Simulation summary

At the r2SCAN+rVV10 level, NaInPaBr6 (space group P-31c) shows a formation enthalpy of -1.5 eV/atom.
At the r2SCAN level, CaPtAs2 (space group P2/m) shows a per-atom electron population of the occupied Pt(5d) states of 9.0, a platinum 5d band centre (filled states only, Fermi level at zero) of -3.86 eV, a per-atom electron population of the occupied As(4s) states of 1.7, an arsenic 4s band centre (filled states only, Fermi level at zero) of -11.48 eV, a per-atom electron population of the occupied As(4p) states of 3.8 and an arsenic 4p band centre (filled states only, Fermi level at zero) of -3.70 eV.
According to r2SCAN+U+rVV10, monoclinic Cl12Mg5V (space group C2/m) has a valence-band density-of-states effective mass of 13 m0, an effective DOS N_v (T = 300 K) of 1.2e+21 cm^-3 and an energy offset ΔE to the next same-spin valence band of 0.00 eV.
At the r2SCAN level, monoclinic O2Si (space group C2/c) shows a per-atom electron population of the occupied Si(3p) states of 0.9, a Si 3p-band center vs. VBM (occupied states) of -4.64 eV, a per-atom electron population of the occupied O(2p) states of 5.2 and an O 2p-band center vs. VBM (occupied states) of -2.76 eV.
At the r2SCAN+rVV10 level, triclinic AlGaMgSe3Te (space group P1) shows a CBM effective mass of 0.29 m0.
At the r2SCAN+rVV10 level, monoclinic CdH2O8S2 (space group P21/c) shows a nearest-neighbour bond length d(H–O) of 0.99 angstrom, a nearest-neighbour bond length d(S–O) of 1.45 angstrom and a nearest-neighbour bond length d(Cd–O) of 2.24 angstrom.
According to r2SCAN, Mn2FeAl (space group Pmmm) has a maximum local spin magnetic moment μ_spin within a sphere of 3.38 μB.
At the r2SCAN level, monoclinic N6TaY5 (space group C2/m) shows a nearest-neighbour bond length d(Ta–N) of 2.22 angstrom and a nearest-neighbour bond length d(Y–N) of 2.38 angstrom.